DFT results

orthorhombic FeSO4 in Pmn21, #31 | r2SCAN meta-GGA (remark: not the ground state) | maximum atom-resolved spin moment: 3.556 μB [measured: FeSO4 (orthorhombic, Cmcm): ordered moment 4.1 μB (for Fe, 4.2 K)]
monoclinic GdNbO4 in C2/c, #15 | HSEsol | maximum atom-resolved spin moment: 6.939 μB